hydroxylated α-Al2O3(0001), with 15.3 bridging OH per nm², C atom (bonded to 3 H and C; one of 3 alike) of intact adsorbed Ta(NtBu)(NMe2)3, coverage 0.73 per nm² | r²SCAN on r²SCAN+rVV10 geometries | C Bader charge (ground state) 0.04 e | final-state Bader charge of C, including the core-hole charge -1.07 e | screening electrons gained by the adsorbate with the core hole (Bader count, which overstates charge transfer) 0.09 | initial-state C 1s CLS range over like atoms (max − min) 0.15 eV
bare (001) surface of monoclinic HfO2, C atom (in C3H7O; bonded to 3 H and C; one of 2 alike) of reacted iPrOH (split into C3H7O (on Hf) and H (on O)), adsorbate coverage of 0.95 per nm² | r²SCAN on r²SCAN+rVV10 geometries (remark: the surface is metastable, as it has a lower form; other products may be lower) | C Bader charge (ground state) 0.01 e | final-state Bader charge of C, including the core-hole charge -1.15 e | screening electrons gained by the adsorbate with the core hole (Bader count, which overstates charge transfer) 0.12
β-Si3N4(0001) with 6.0 NH2 and 6.0 NH per nm², C atom (in C6H18N3Zr; bonded to 3 H and C; one of 2 alike) of the adsorbed product of the step N-Zr(NEtMe)3* + NH3 → N-Zr(NH2)(NEtMe)2* + HNEtMe (earlier: Zr(NEtMe)4 binds at N-H and loses NEtMe as HNEtMe), coverage 0.67 per nm² | r²SCAN on r²SCAN+rVV10 geometries (remark: the product may have lower forms) | C Bader charge (ground state) 0.00 e | final-state Bader charge of C, including the core-hole charge -1.08 e | screening electrons gained by the adsorbate with the core hole (Bader count, which overstates charge transfer) 0.08 | initial-state C 1s CLS range over like atoms (max − min) 0.15 eV
hydroxylated monoclinic ZrO2(-111), with 4.5 bridging OH per nm², C atom (bonded to 3 H and C; one of 2 alike) of intact adsorbed AlMe2(OiPr), coverage 0.75 per nm² | r²SCAN on r²SCAN+rVV10 geometries (remark: a bond of the surface opens) | C Bader charge (ground state) 0.05 e | final-state Bader charge of C, including the core-hole charge -1.09 e | screening electrons gained by the adsorbate with the core hole (Bader count, which overstates charge transfer) 0.10 | initial-state C 1s CLS range over like atoms (max − min) 0.20 eV
bare Mo(110), C atom (bonded to 2 H, N and C; C-N 1.47 Å, C-C 1.52 Å; one of 5 alike) of intact adsorbed Hf(NEt2)4, coverage 0.65 per nm² | r²SCAN on r²SCAN+rVV10 geometries | C Bader charge (ground state) 0.28 e | final-state Bader charge of C, including the core-hole charge -0.77 e | screening electrons gained by the adsorbate with the core hole (Bader count, which overstates charge transfer) 0.59 | initial-state C 1s CLS range over like atoms (max − min) 0.43 eV
bare hexagonal La2O3(0001), C atom (bonded to H and 2 C; one of 3 alike) of intact adsorbed aniline, coverage 0.83 per nm² | r²SCAN on r²SCAN+rVV10 geometries | C Bader charge (ground state) -0.05 e | initial-state C 1s CLS range over like atoms (max − min) 0.10 eV
Ru(0001) with one hcp-bound O atom per four top-layer Ru atoms (2×2 periodicity), C atom (bonded to 2 H, N and C; C-N 1.46 Å, C-C 1.53 Å; one of 5 alike) of intact adsorbed Hf(NEt2)4, adsorbate coverage of 0.57 per nm² | r²SCAN on r²SCAN+rVV10 geometries (remark: a charge-transfer final state, so the main line may lie higher) | final-state Bader charge of C, including the core-hole charge -0.71 e | screening electrons gained by the adsorbate with the core hole (Bader count, which overstates charge transfer) 0.55
bare wurtzite ZnO(10-10), C atom (bonded to 2 H, O and C) of intact adsorbed EtOH, coverage 0.75 per nm² | r²SCAN on r²SCAN+rVV10 geometries | C Bader charge (ground state) 0.51 e | final-state Bader charge of C, including the core-hole charge -0.58 e | screening electrons gained by the adsorbate with the core hole (Bader count, which overstates charge transfer) 0.16
4H-silicon carbide (P63mc, No. 186), Cl–Mg complex (Cl_{C}–Mg_{Si}), 4H polytype, -1 charge state, C site with 4 Si neighbors at 1.88–1.90 Å and Si site with 4 C neighbors at 1.88–1.89 Å | r²SCAN | C Bader charge (mean of 3 atoms, 2.5 Å from defect centre) -2.76 e | Si Bader charge (mean of 2 atoms, 2.8 Å from defect centre) 2.71 e | Bader charge of one Si atom 3.1 Å from the defect center 1.89 e | Si Bader charge (mean of 2 atoms, 3.2 Å from defect centre) 2.76 e | C Bader charge (mean of 2 atoms, 3.8 Å from defect centre) -2.74 e | Si Bader charge (mean of 3 atoms, 3.8 Å from defect centre) 2.74 e